{"formula": "pristine am-InGaZnO4 surface", "case": "surface O atom (bonded to Ga and In, and to Ga of the adsorbate; 0.2 Å below the adsorbate-free surface's top heavy atom) beside reacted GaMe3 (split into C2H6Ga (on O) and CH3 (on Ga)), adsorbate coverage of 0.86 per nm²", "xc": "PBEsol ΔSCF on r²SCAN+rVV10 geometries", "remark": "its lab check passed, but had no case like this; one small patch, and a learned potential made the glass; other products may be lower", "O 1s core-electron binding energy (CEBE) from the adsorbate-free substrate's vacuum level on a scale anchored to one measured line [eV]": 536.91, "O 1s CLS relative to the substrate component [eV]": 0.82}
{"formula": "crystalline CuCl2", "sg": "C2/m", "case": "etch reaction CuCl2(s) + pyridine(g) → CuCl2(py)(g) (py = pyridine)", "xc": "r²SCAN+rVV10", "ΔE_overall per atom removed [eV]": 0.50}
{"formula": "the reaction CH3CHCH3* → CH3CCH3* + H* on Si-terminated C49-TiSi2(021) (axes a < c < b)", "xc": "harmonic transition-state theory on r²SCAN+rVV10//rev-vdW-DF2", "remark": "the same calculation in rev-vdW-DF2 missed its lab check on barriers; the saddle has no imaginary mode on a rigid slab", "log10 of the forward rate coefficient in s⁻¹ at 200 °C": 1.8, "log10 of the forward rate coefficient in s⁻¹ at 300 °C": 3.7, "log10 of the forward rate coefficient in s⁻¹ at 400 °C": 5.0, "log10(k_rev/s⁻¹) at 300 °C, per site at unit coverages": 8.5}
{"formula": "the coincidence interface of Rh(111) with Ti(0001)", "case": "matched at 16:13 surface cells, rotated by 13.9°, Ti strained by 1.6% and 1.6%", "xc": "DFT-r2SCAN", "remark": "this method missed its lab check; an idealized interface", "work of adhesion per unit area [J/m2]": 5.47}
{"formula": "parkerite-type Ni3Bi2Se2", "case": "r2SCAN-relaxed structure, c < b < a", "xc": "r²SCAN+SOC + Boltzmann transport with a constant mean free path", "remark": "not checked against measurements", "orbital magnetoresistance with the field perpendicular to the current (three-axis average, field × mean free path = 100 T nm) [%]": 1.3, "orbital magnetoresistance with the field perpendicular to the current (three-axis average, field × mean free path = 1000 T nm) [%]": 47, "orbital Δρ∥/ρ0 averaged over three axes at Bℓ = 100 T·nm [%]": 0.64, "orbital Δρ∥/ρ0 averaged over three axes at Bℓ = 1000 T·nm [%]": 18}
{"formula": "L12 LuGa3", "xc": "RPBE + Boltzmann transport with electron-phonon scattering", "remark": "the same calculation in r2SCAN missed its lab check", "intrinsic (phonon-limited) resistivity ρ at 295 K [μΩ cm]": 14.2, "EMFP at 295 K (ρλ product / phonon-limited resistivity) [nm]": 6.66}
{"formula": "amorphous Ga2O3 (a-Ga2O3)", "case": "Ga atom (bonded to 5 O; 3.54 Å from the defect) at interstitial H (charge +1; as a hydroxyl; nearest metals Ga at 2.2 Å, Ga at 2.3 Å, Ga at 2.6 Å, Ga at 2.9 Å and Ga at 2.9 Å)", "xc": "DFT-r2SCAN", "remark": "such values missed their lab check; a learned potential made the glass; includes a lasting rearrangement of the glass", "quadrupole interaction constant C_Q of the ⁷¹Ga nucleus [MHz]": 10.5, "EFG tensor asymmetry": 0.33}
{"formula": "Heusler LuNi2Sn", "sg": "Fm-3m", "case": "r2SCAN structure", "xc": "r²SCAN + Boltzmann transport with a constant relaxation time", "remark": "this method missed its lab check on Hall coefficients for a constant mean free path", "295 K ordinary Hall coeff. (low field, − for electrons, + for holes) [×10⁻¹⁰ m³/C]": 3.83}